DFT results

ordered TlCl0.6Br0.4 (C2/m, no. 12) was studied in DFT-PBEsol, where its average electron effective mass equals 0.30 m_0.
ordered Mg0.5Zn0.5S (Cm, no. 8) was studied in DFT-r2SCAN, where its average electron effective mass equals 0.24 m_0.
Within r2SCAN+D3(BJ), a two-dimensional crystal of ordered W0.5Mo0.5S0.5Se1.5 (Pm, no. 6) (layer count 2) is found to have an average electron effective mass of 0.45 m_0.
Within DFT-HSE06, ordered Cs0.75Na0.25Te (Immm, no. 71) is found to have an average electron effective mass of 0.27 m_0.